* Li2 O4 Zn3 (space group #115): r2SCAN magnetic moment per atom 0.00 μB per atom
* Mn2 O1 Ti4 (space group #227): r2SCAN magnetic moment per atom 0.34 μB per atom
* Al2 Re6 Zn1 (space group #139): r2SCAN magnetic moment per atom 0.00 μB per atom
* Cd1 Hf7 Sn2 Ti2 (space group #123): r2SCAN magnetic moment per atom 0.00 μB per atom
* Al1 Fe1 Na2 O4 (space group #4): r2SCAN+U magnetic moment per atom 0.00 μB per atom
* Ga4 O20 Ti7 (space group #12): r2SCAN magnetic moment per atom 0.00 μB per atom
* Co1 Ni1 (space group #57): r2SCAN magnetic moment per atom 1.28 μB per atom; vs experiment: Co1 Ni1 (Fm-3m): saturation moment per atom = 1.2 μB (extrapolated to 0 K and infinite field, magnetic induction)
* Al5 Hf1 Ni3 Ta3 (space group #8): PBEsol magnetic moment per atom 0.00 μB per atom
* Ta7C3 (space group C2/m): r2SCAN magnetic moment per atom 0.00 μB per atom
* ScZrCo2 (space group Fm-3m): r2SCAN magnetic moment per atom 0.30 μB per atom
* O9 Ta2 V4 (space group #165): r2SCAN magnetic moment per atom 0.00 μB per atom
* RbC8 (space group Fddd): r2SCAN magnetic moment per atom 0.00 μB per atom